Computed values

We ran r²SCAN on ScCu3Zn9 (space group C2/m) and found that its L* (CIELAB colour) is 80, its colour parameter a* is 6, its b* value is 3 and its C* (CIELAB color) is 6.
We ran r²SCAN+rVV10 on ZnAuTe2 (space group I-42d) and found that its L* (CIELAB colour) is 42, its colour parameter a* is -6, its b* value is -23 and its C* (CIELAB color) is 24.
When Ta3V8Mo (space group P3m1) is calculated with r²SCAN, the L* (CIELAB colour) is 83, the colour parameter a* is -1, the b* value is 1 and the C* (CIELAB color) is 2.
We ran r²SCAN on β-TiFeH (space group Pmma) and found that its L* (CIELAB colour) is 74, its colour parameter a* is 0.00, its b* value is -3 and its C* (CIELAB color) is 3.
When La4RhAl12 (space group Im-3m) is calculated with r²SCAN, the L* (CIELAB colour) is 81, the colour parameter a* is -1, the b* value is 2 and the C* (CIELAB color) is 2.
When DyIrSi (space group Pnma) is calculated with r²SCAN, the L* (CIELAB colour) is 70, the colour parameter a* is -1, the b* value is -1 and the C* (CIELAB color) is 1.
When EuIr2Si2 (space group I4/mmm) is calculated with r²SCAN, the L* (CIELAB colour) is 72, the colour parameter a* is 1, the b* value is 6 and the C* (CIELAB color) is 6.
We ran r²SCAN on Y5MgAu6 (space group Immm) and found that its L* (CIELAB colour) is 72, its colour parameter a* is 8, its b* value is 11 and its C* (CIELAB color) is 14.
We ran r²SCAN on dinickel phosphide (Ni2P) (space group Fm-3m) and found that its L* (CIELAB colour) is 71, its colour parameter a* is 4, its b* value is -1 and its C* (CIELAB color) is 5.
We ran r²SCAN+rVV10 on Ba2Pd3AuBi4 (space group P-4m2) and found that its L* (CIELAB colour) is 72, its colour parameter a* is 2, its b* value is 4 and its C* (CIELAB color) is 5.
When IrZn6 (space group Fm-3m) is calculated with r²SCAN, the L* (CIELAB colour) is 70, the colour parameter a* is 3, the b* value is -4 and the C* (CIELAB color) is 5.
We ran r²SCAN+rVV10 on Au3SbTe (space group R3m) and found that its L* (CIELAB colour) is 74, its colour parameter a* is -1, its b* value is 5 and its C* (CIELAB color) is 5.